Computed values

Compound, Symmetry, Method, Relative energy vs. the P1 ordering with 50% heteroatomic pairs [meV atom⁻¹]
monoclinic ZnGa2SeTe3, C2, r²SCAN, -0.748